crystal  space group  system  theory  remark  result
CsScGeBr3Cl3  P1, no. 1  -  r²SCAN  -  calculated density 3.028 g cm⁻³; average nearest-neighbor distance ⟨d_NN⟩ 2.671 Å; cell parameter a 6.889 Å; b-axis lattice constant 6.900 Å; length of lattice vector c 7.923 Å; ⟨d⟩ from the Cs site to its 6 NNs 3.570 Å
NiCu2In  P4/mmm  -  vdW-DF-C09  -  average DOS within approximately ±0.2 eV of the Fermi level 0.484 states/eV per atom; ⟨v_F⟩ 5.912 10⁵ m/s
Ta2Nb2Co4SiGe3  I-42m, no. 121  -  r²SCAN  doubtful  electron effective mass 0.62 m_e
YLu3Co4  Cm  -  SevenNet-l3i5 (machine-learned potential)  doubtful: it relaxed to a cell whose proportions differ from the given one's by over 8%  shear sound speed (polycrystalline) 1.322 km/s; Debye temperature from elastic constants 167.6 K
Sc4Ga3N7  Immm, no. 71  in the unit cell of Sc4In3N7  HSE  -  calculated lowest direct bandgap 2.284 eV
Li2AgSO4F  P-42m, no. 111  -  r²SCAN  -  average volume per atom 12 Å³/atom
Ca2NiN2  I4/mmm, no. 139  -  r²SCAN  -  max. atomic spin moment m_s 1.125 μ_B
Sr8Co3Ru  Pm-3m, no. 221  -  GGA-PBEsol  -  calculated density 4.376 g cm⁻³; average nearest-neighbor distance ⟨d_NN⟩ 3.093 Å; cell parameter a 7.189 Å; ⟨d⟩ from the Co site to its 8 NNs 3.123 Å
CsRbK2CuAs2  R3m  -  MACE-MPA-0 (machine-learned potential)  -  elastic constant C44 3.15 GPa; VRH Poisson's ratio 0.323; speed of sound (longitudinal, polycrystalline) 2.814 km/s; shear sound speed (polycrystalline) 1.440 km/s; Debye temperature from elastic constants 139.8 K
Hf2TiMnAl3  P6mm, no. 183  -  mBEEF  doubtful  average DOS within approximately ±0.4 eV of the Fermi level 0.556 states/eV per atom; spin polarization around the Fermi energy 26.45 %; max. atomic spin moment m_s 3.436 μ_B
Au2SnSb  R-3m  -0.75% biaxial strain in the (11-20) plane  rMS-RPBEl  -  average DOS within approximately ±0.2 eV of the Fermi level 0.452 states/eV per atom; ⟨v_F⟩ 10.25 10⁵ m/s
BaCuTe2  I-4m2  -  r²SCAN  -  elastic constant C13 34.05 GPa; elastic constant C33 56.08 GPa; elastic constant C44 19.12 GPa; Drude plasma energy ħω_p averaged over directions 2.929 eV; in-plane Drude plasma frequency 2.419 eV; c-axis unscreened plasma energy 3.746 eV